DFT results

InAs₂O₆ [P3̄1m, no. 162]; r²SCAN+rVV10; ρ 5.98 g/cm3; formation energy ΔE_cp relative to the most competing phases 166 meV atom⁻¹; cohesion energy 4.25 eV atom⁻¹; DOS at E_F 0.18 per eV per atom
Cs₂SiTe₃ [C2/m, no. 12]; HSE06; calculated direct band gap 1.95 eV
Ag₂Pd₃O₉ [Cmmm, no. 65]; r2SCAN; incompressibility 148 GPa
(310)-oriented NdHf₃S₆ surface [Cmcm, no. 63]; r²SCAN+rVV10; work function Φ 4.1 eV
Tl2AlHf(AsO4)3 [P213]; r2SCAN; V/N 14 Å3/atom
Sr6V5ReO18 [P4/mmm]; r2SCAN (remark: the magnetic order is undecided); net spin moment 0.0 μB per atom
Hg₂WO₄ [P2₁/c, no. 14]; an independent-particle absorption spectrum (r²SCAN, shifted to HSE06's gap); calculated optical absorption edge minus bandgap 0.18 eV; Δn(589 nm) 0.249; optical constant n at 589 nm 2.14
KPtSi₂P [I4mm, no. 107]; PBEsol; net spin moment 0.0 μB per atom
HfZrO₄ [Cmmm, no. 65], temperature: 300, grain: 20; Boltzmann equation in r²SCAN; Tr(κ_L)/3 at 300 K from DFT (r2SCAN) and the Boltzmann transport equation 19.86 W/m·K; lowest directional κ_L at 300 K (r2SCAN, phonon BTE) 15.19 W/m·K; ratio of largest to smallest principal lattice thermal conductivity at 300 K from the phonon Boltzmann equation at the r²SCAN level 1.81; mean fractional phonon linewidth at T = 300 K from r²SCAN Boltzmann transport calculations 1.70 %; off-diagonal share of the lattice thermal conductivity at 300 K from r2SCAN Boltzmann transport 1.00 %; direction-averaged κ_L (r2SCAN, 300 K, 20 nm grains) 7.7 W/m·K
Ru₂HfSi [Fm3̄m, no. 225], temperature: 300; Boltzmann equation in r²SCAN; avg. lattice thermal conductivity (LTC) at 300 K with the r2SCAN meta-GGA 16.0 W/m·K; lowest directional κ_L at 300 K (r2SCAN, phonon BTE) 16.04 W/m·K; ratio of largest to smallest principal lattice thermal conductivity at 300 K from the phonon Boltzmann equation at the r²SCAN level 1.00; mean fractional phonon linewidth at T = 300 K from r²SCAN Boltzmann transport calculations 0.57 %; off-diagonal share of the lattice thermal conductivity at 300 K from r2SCAN Boltzmann transport 0.83 %
Li2Ti3Sb3 [P63/mcm], (10-10) surface; r2SCAN; specific surface energy 0.6 J m-2
PbBi₂Se₄ [R3̄m, no. 166], no spin; r²SCAN+rVV10; calculated band gap 0.7 eV; vs observed: PbBi2Se4 (R-3m): band gap = 0.32 eV